Computed values

SnZrHf6O16 (P-42m, No. 111) by r2SCAN => strain at the best match to Ge(001) that keeps its symmetry 0.5 %, smallest cell that fits Ge(001) within 2% 32 Å², strain at the best simple match to Ge(001) that keeps its symmetry 0.5 %, strain at the best simple match to Ge(001) 0.5 %